Calculated properties

elemental ruthenium (P6<sub>3</sub>/mmc, hexagonal), γ-line for a rigid shift of 1/3[-12-10] on the (10-10) plane, 3% compressive strain normal to the plane, including the work done against the constant normal stress by r²SCAN (remark: not checked against measurements) → unstable stacking energy, atoms relaxed laterally as well as along the fault normal 1504 mJ/m², fractional slip displacement at the energy maximum, with lateral as well as normal relaxation 0.64
Zr (P63/mmc), slip by 1/3[1-100] on (0001), under 2% tensile biaxial strain in the plane by LDA on r2SCAN geometries (remark: not checked against measurements) → unstable stacking energy, atoms relaxed only perpendicular to the fault plane 243 mJ/m², γ-surface energy at the full slip vector, atoms relaxed only perpendicular to the slip plane 200 mJ/m²